First-principles data

r²SCAN+rVV10 predicts that the (332) face of GeTh2 (I4/mcm) has an E_surf of 1.55 J m-2.
DFT (r2SCAN) gives the (22-1) face of Mo2Nb3Ti4 (P-1) an E_surf of 2.22 J m-2.
DFT (r2SCAN) predicts that the (110) face of ordered PbZr0.5Ti0.5O3 (I4mm) has an E_surf of 0.90 J m-2.
DFT (r2SCAN) gives the (010) face of BHf3N2 (Immm) an E_surf of 1.67 J m-2.
DFT (r2SCAN) predicts that the (10-14) face of CdInSbTe (R3m) has an E_surf of 0.46 J m-2.
r²SCAN+rVV10 gives the (102) face of BeO2Zn (I-42d) an E_surf of 1.53 J m-2.
DFT (r2SCAN) predicts that the (001) face of CNTh2 (P4/mmm) has an E_surf of 0.98 J m-2.
r²SCAN+rVV10 gives the (112) face of BiGe2La4 (I-42d) an E_surf of 1.05 J m-2.
DFT (r2SCAN) gives the (100) face of Ag16Cu8O32OsP7 (P1) (remark: may be polar) an E_surf of 0.50 J m-2.
DFT (r2SCAN) gives the (001) face of AlIr3 (Imm2) an E_surf of 2.17 J m-2.
DFT (r2SCAN) gives the (10-11) face of Ga2Sr (P6/mmm) an E_surf of 0.83 J m-2.
DFT (r2SCAN) predicts that the (1-10) surface of Zn12SnGe5O24 (P1) has an E_surf of 1.09 J m-2.
r²SCAN+rVV10 gives the (101) face of ordered Cd0.5Zn0.5Te0.75Se0.25 (C2) an E_surf of 0.42 J m-2.
DFT (r2SCAN) predicts that the (20-1) surface of Be2Ge2AsP3 (C2) has an E_surf of 1.13 J m-2.
DFT (r2SCAN) gives the (-111) face of Cd8HgMg15Se16Te8 (P1) an E_surf of 0.37 J m-2.
DFT (r2SCAN) gives the (001) face of Ca2GeO4 (Pbam) an E_surf of 0.80 J m-2.
DFT (r2SCAN) gives the (10-11) surface of La5Al9 (R-3m) an E_surf of 1.09 J m-2.
DFT (r2SCAN) gives the (150) surface of BaPdAs2 (Cmcm) an E_surf of 0.67 J m-2.
DFT (r2SCAN) gives the (111) face of FO4Ti3 (C2/m) an E_surf of 0.85 J m-2.
r²SCAN+rVV10 predicts that the (11-23) face of Ca2CuPd3 (R-3m) has an E_surf of 1.35 J m-2.
r²SCAN+rVV10 gives the (11-20) face of hexagonal BiRb3 (P6_3/mmc) an E_surf of 0.30 J m-2.
r²SCAN+rVV10 predicts that the (110) face of CaGdMg2 (P4/mmm) has an E_surf of 0.85 J m-2.
DFT (r2SCAN) predicts that the (0001) face of Ba3CoN3 (P6_3/m) has an E_surf of 0.50 J m-2.
DFT (r2SCAN) predicts that the (001) face of In5Pd7 (C2/m) has an E_surf of 0.97 J m-2.
DFT (r2SCAN) predicts that the (11-20) face of Co3Ni2Y (P6/mmm) has an E_surf of 2.02 J m-2.
DFT (r2SCAN) gives the (101) surface of Ga2SiTe (I-42d) an E_surf of 0.72 J m-2.
r²SCAN+rVV10 gives the (01-1) face of Au3N20O56Sb (P-1) an E_surf of 0.18 J m-2.
DFT (r2SCAN) gives the (111) surface of TiZnGa2 (P4/mmm) an E_surf of 1.23 J m-2.
DFT (r2SCAN) predicts that the (011) face of Hg3Mg8PbSe12 (P1) has an E_surf of 0.46 J m-2.
DFT (r2SCAN) gives the (100) face of BiO4Sc (P2/c) an E_surf of 1.08 J m-2.
DFT (r2SCAN) gives the (20-3) face of HfNTi3 (C2/m) an E_surf of 2.35 J m-2.
DFT (r2SCAN) predicts that the (110) surface of Y2Ru2O7 (Fd-3m) has an E_surf of 1.48 J m-2.